1. Ca$_5$Pd$_2$Sn in I4/mcm, Sn-119 Moessbauer spectrometry: r²SCAN Sn isomer shift relative to CaSnO$_3$ or SnO$_2$ 1.91 mm/s, ΔE$_Q$(Sn) -0.16 mm/s, principal component of the electric field gradient at the tin site 1.91 ×10²¹ V/m², EFG asymmetry parameter η at the Sn site 0.00
2. AgSr$_2$Y in P4mm: r²SCAN (ρλ)_max (worst transport axis) 678 ×10⁻¹⁶ Ω m²
3. ClGdSe in Pmmn: r2SCAN + SOC orbital contribution to the Gd magnetic moment with spins oriented along the c axis 0.021 μB, orbital magnetic moment of gadolinium with spins along [1 0.62 0] 0.019 μB
4. orthorhombic silicon diarsenide in Pbam: r2SCAN+rVV10 and r2SCAN effective mass of the electron polaron 0.30 m_0
5. Pbcn Mo2C(010) on F-43m CdS(110): r2SCAN+rVV10 with HSE06 band edges (remark: this method failed a lab check: a barrier's change between two metals on one substrate) n-type Schottky barrier height -0.03 eV, p-type Schottky barrier height 2.14 eV
6. guanajuatite (bismuth(III) selenide): r2SCAN+rVV10 and r2SCAN hole-polaron mass m$_{pol}$ 1.1 m_0
7. Rb3Li2AuF9 in P-3m1: r²SCAN size of the Au NMR quadrupolar coupling C$_Q$ 436 MHz, highest NQR transition frequency for Au 218 MHz
8. Cl$_8$Fe$_2$SnTl in P1: r2SCAN+U+rVV10 splitting between the top valence band and the next same-spin band 0.50 eV
9. CrNaS$_4$Sn in Pm: r2SCAN + SOC orbital magnetic moment of chromium with spins along [1 0 −0.30] -0.018 μB, orbital magnetic moment of chromium with spins along the b axis -0.017 μB
10. HfO$_9$Si$_3$Sr in P$\bar{6}$c2, Gd$_{\mathrm{Sr}}$: r2SCAN with HSE06 band edges (remark: 4f levels left out) (0/+1) thermodynamic transition level below the conduction band edge 1.34 eV
11. barium indate (Ba$_2$In$_2$O$_5$) in Ima2, Mg$_{\mathrm{In}}$, 4b (0.25 0.56 0.03), allowed μ$_i$ giving the lowest defect E$_{form}$: r2SCAN with HSE06 band edges formation energy (E$_F$ = E$_g$/2) 0.63 eV
12. IrNi$_2$Pt in R$\bar{3}$m, Ir-193 Moessbauer spectrometry: r²SCAN ΔE$_Q$(Ir) 1.12 mm/s, principal component of the electric field gradient at the iridium site 7.27 ×10²¹ V/m², EFG asymmetry parameter η at the Ir site 0.00
13. Co$_2$Fe$_3$Pt$_3$ in Immm: r2SCAN + SOC m$_L$(Co) with spins along the a direction 0.064 μB, orbital magnetic moment of cobalt with spins along the b axis 0.081 μB
14. Au$_2$In$_2$Sc$_3$ in Cmmm, Au-197 Moessbauer spectrometry: r²SCAN ΔE$_Q$(Au) 3.76 mm/s, principal component of the electric field gradient at the gold site 35.4 ×10²¹ V/m², EFG asymmetry parameter η at the Au site 0.13
15. F$_6$IrMg in P312: r²SCAN size of the Ir NMR quadrupolar coupling C$_Q$ 909 MHz, highest NQR transition frequency for Ir 455 MHz
16. Hf3TiO8 in P-1, Cr on Hf's site, site 2i at 0.22 0.79 0.77, in the growth that favours it most: r2SCAN with HSE06 band edges formation energy (E$_F$ = E$_g$/2) 0.82 eV
17. C$_2$F$_5$LaN$_4$Sr$_3$ in Cm: r²SCAN C a-axis RMS displacement at 298 K 0.105 Å, root-mean-square displacement of carbon atoms along b at 298 K 0.096 Å, rms displacement of C along c at 298 K 0.096 Å, N a-axis RMS displacement at 298 K 0.134 Å, root-mean-square displacement of nitrogen atoms along b at 298 K 0.115 Å, rms displacement of N along c at 298 K 0.123 Å
18. AgCuO$_4$Ru in Imma: r²SCAN mean-field critical temperature 370 K, asymptotic Curie temperature -81 K
19. F$_4$GaV in C2/c: r2SCAN + SOC MAE/V 0.099 MJ/m³, magnetic anisotropy energy (MAE) 0.051 meV per magnetic atom, magnetocrystalline anisotropy field μ₀H_A 0.88 T, magnetic hardness parameter κ 1.25, upper limit of the energy product 16 kJ/m³
20. Ba5In4Ga in P4/mmm: r²SCAN principal component of the electric field gradient at the gallium site 0.02 ×10²¹ V/m²
21. CaHgO$_6$Ti$_2$ in C2/c: r²SCAN principal component of the electric field gradient at the mercury site -49.0 ×10²¹ V/m², EFG asymmetry parameter η at the Hg site 0.09
22. PSb$_3$Sn$_2$Zn$_2$ in C2: r2SCAN+rVV10 rms atomic displacement of zinc per Cartesian direction at 298 K 0.119 Å, rms atomic displacement of tin per Cartesian direction at 298 K 0.104 Å, rms atomic displacement of antimony per Cartesian direction at 298 K 0.104 Å, rms atomic displacement of phosphorus per Cartesian direction at 298 K 0.101 Å
23. FeRuTa$_6$ in I4/mmm: r2SCAN + SOC MAE/V -1.31 MJ/m³, magnetic anisotropy energy (MAE) -1.1 meV per magnetic atom
24. SrIrPtGa2 in P4/nmm, 193Ir Mössbauer spectrum: r²SCAN ΔE$_Q$(Ir) 3.90 mm/s, principal component of the electric field gradient at the iridium site 25.3 ×10²¹ V/m², EFG asymmetry parameter η at the Ir site 0.00